compound  space group  method  density of states within about 0.4 eV of the Fermi level [states/eV per atom]
HfZrS<sub>3</sub>  C2/m, #12  r2SCAN meta-GGA  0.392
NbMo<sub>3</sub>S<sub>2</sub>Se<sub>6</sub>  P3m1, #156  DFT-LDA  0.239